First-principles data

HSE06 ΔSCF run on Si3N4 on the polar faces of GaN, N atom (bonded to 1 H at 1.02 Å and 3 Ga at 1.92 to 1.94 Å; 0.9 Å into the GaN from the interface at the N face (000-1) of GaN) in a stack (remark: atoms' shifts narrowly missed their lab check; one small model of the interface) finished: N 1s core-level shift with respect to the mean binding energy in the GaN interior = 0.83 eV
r2SCAN ΔSCF on r2SCAN+rVV10 geometries run on silanol-terminated SiO2 (α-cristobalite, (101) face) with 4.9 single ≡Si–OH sites per nm², N atom (in C4H14HfN3; bonded to 2 H and Hf; accepting an H bond from O) of the adsorbed product of the step O-Hf(C5H5)(NMe2)2* + NH3 → O-Hf(NH2)(NMe2)2* + CpH (earlier: HfCp(NMe2)3 binds at O-H and loses NMe2 as HNMe2), at a coverage of 0.61/nm² (remark: not checked against measurements; the product may have lower forms) finished: ΔEB(N 1s) relative to N bound to 3 H in NH3(g) = -2.10 eV, initial-state contribution to the nitrogen 1s chemical shift from nitrogen with 3 bonded hydrogen neighbours in NH3 vapour = 0.13 eV, core-hole screening part of the N 1s CLS relative to N coordinated to 3 H in an isolated NH3 molecule = -2.23 eV
HSE06 ΔSCF on r2SCAN+rVV10 geometries run on Si(100)(2×1) with 0.5 ML OH and 0.5 ML H paired on each dimer, with OH confined to one side of the row, N atom (in a molecule with no bond to the surface; bonded to 2 C and Si; accepting an H bond from O) of intact adsorbed SiMe3(NMe2), at a coverage of 0.85/nm² (remark: not checked against measurements) finished: ΔBE(N 1s) vs. N bonded to 2 C and 1 Si in Me3SiNMe2(g) = -0.13 eV
HSE06 ΔSCF on r2SCAN+rVV10 geometries run on clean m-HfO2(001), N atom (bonded to 2 H and C, and to Hf of the surface; donating an H bond to O) of intact adsorbed aniline, at a coverage of 0.95/nm² (remark: not checked against measurements; the surface is metastable, as it has a lower form) finished: ΔBE(N 1s) vs. N bonded to 2 H and C in C6H5NH2(g) = 0.55 eV